DFT results

HSE06 predicts that the (110) surface of FeF2 in C2/m (6.5 Å film) (remark: not the ground state) has an electron affinity (EA) of 2.61 eV.
PBE0 gives a neutral O vacancy (site 2 of 4) in Na4TiO4 in P-1 (36-atom cell) a computed largest Eg near the Fermi energy of 2.898 eV and a computed E_gap (HOMO-LUMO) of 2.890 eV.
HSE06 predicts that Ru6Cu2IrCo6 in Cm (remark: not the ground state; doubtful: it includes the strain energy of another functional's geometry) has a mixing enthalpy with respect to R3m Ru2IrCo2 and R3m Ru2CuCo2 of 6.137 meV/atom.
HSEsol predicts that VPd2NiGe2 in P2_1/m has a computed energy band gap of 0.00 eV.
SOGGA predicts that neutral U on the W site in U2W in I4/mmm (27-atom cell) has a DOS near EF (about ±0.4 eV) of 2.121 states/eV per atom.
HSE06 predicts that Sr3PdCu in P2_1/m has a DOS near EF (about ±0.2 eV) of 0.441 states/eV per atom.
PBEsol gives FeNi5 in Pmmm an a of 2.459 Å, a b of 3.475 Å, a unit-cell edge length c of 7.381 Å, a density of 9.196 g cm⁻³, an average nearest-neighbor distance of 2.453 Å and a minimum nearest-neighbour distance of 2.451 Å.
PBEsol+DMFT gives a neutral Fe vacancy defect in LiTl2FeF6 in Fm-3m (40-atom cell) a maximum long-time d-shell magnetic moment in the paramagnetic phase of 4.821 μ_B and a highest instantaneous on-site magnetic moment of the d electrons of 4.838 μ_B.
optB88-vdW gives a (110) film of MgYAuCu (about 7 Å thick) (remark: doubtful) a DOS near EF (about ±0.2 eV) of 0.539 states/eV per atom.
PBEsol predicts that a neutral Cr vacancy defect in CrRu2Co in P4/mmm (32-atom cell, from the pure elements) has a formation energy E_f of 2.45 eV.
HSE06 predicts that a substitutional vanadium impurity at the Sc site (site 1 of 2) in Sc2S3 in Fddd (1 in 16) has a substitution energy E_sub of 2.13 eV.
r2SCAN gives La4AgAl in P4/mmm a DOS near EF (about ±0.4 eV) of 1.138 states/eV per atom.